{"formula": "monoclinic Si₃PS", "sg": "C2/m", "xc": "r2SCAN+rVV10", "ΔEf [eV atom⁻¹]": -0.24}
{"formula": "monoclinic YAu₃P₂", "sg": "Cm", "xc": "r2SCAN+rVV10", "ΔEf [eV atom⁻¹]": -0.58}
{"formula": "orthorhombic Ru₃Se₅F₂", "sg": "Pmma", "xc": "r2SCAN+rVV10", "ΔEf [eV atom⁻¹]": -0.64}
{"formula": "LaPt2Ge", "sg": "P63/mmc", "xc": "r²SCAN", "ΔEf [eV atom⁻¹]": -0.97}
{"formula": "orthorhombic Cd₃Te₂Se", "sg": "Imm2", "xc": "r2SCAN+rVV10", "ΔEf [eV atom⁻¹]": -0.58}
{"formula": "tetragonal TiMoCo₂Ge₂", "sg": "P4̄2c", "xc": "r2SCAN+rVV10", "ΔEf [eV atom⁻¹]": -0.44}
{"formula": "orthorhombic Cr₂ZrGeS₆", "sg": "Fdd2", "xc": "r2SCAN+rVV10", "ΔEf [eV atom⁻¹]": -1.07}
{"formula": "orthorhombic RuAl₂Si", "sg": "Cmcm", "xc": "r²SCAN", "ΔEf [eV atom⁻¹]": -0.51}
{"formula": "monoclinic niobium dioxide (NbO₂)", "sg": "P2₁/c", "xc": "r²SCAN", "ΔEf [eV atom⁻¹]": -2.74, "measured": "Nb2O4 (I41/a): formation enthalpy -387.8 kcal/mol, or -2.803 eV/atom (298 K)"}
{"formula": "trigonal BiCu₃SnS₄", "sg": "P3m1", "xc": "r2SCAN+rVV10", "ΔEf [eV atom⁻¹]": -0.28}
{"formula": "tetragonal MnTi₂O₄", "sg": "P4₁", "xc": "r2SCAN+U", "ΔEf [eV atom⁻¹]": -2.86}
{"formula": "Cu3GeO5", "sg": "P-1", "xc": "r²SCAN", "ΔEf [eV atom⁻¹]": -1.08}
{"formula": "monoclinic LaSc₃Si₃", "sg": "Cc", "xc": "r²SCAN", "ΔEf [eV atom⁻¹]": -0.78}
{"formula": "Ca4P2Se", "sg": "Cmcm", "xc": "r²SCAN", "ΔEf [eV atom⁻¹]": -1.56}
{"formula": "AgScIr2O6", "sg": "Pnma", "xc": "r²SCAN", "ΔEf [eV atom⁻¹]": -1.40}
{"formula": "cubic LiNbMnAl", "sg": "F4̄3m", "xc": "r²SCAN", "ΔEf [eV atom⁻¹]": -0.07}